DFT results

compound  case  functional  remark  d_min(F-Si) [Å]  average net Bader charge per F solute atom [e]  Voronoi volume averaged over the fluorine impurity atoms [Å^3]
F at the asymmetric 104° grain boundary (2 -3 5)/(-1 0 -1) in MnP-type NiSi  lowest-energy structure located, 3.16 solutes per nm²  DFT-r2SCAN  the solute changed the boundary's structure; may depend on the cell's size  1.60  -0.90  15.2